Simulation summary

Within HSE06+D3, LiBO<sub>2</sub> (C2/c) is found to have an average Li-site bond length (2 nearest neighbors) of 1.876 angstrom.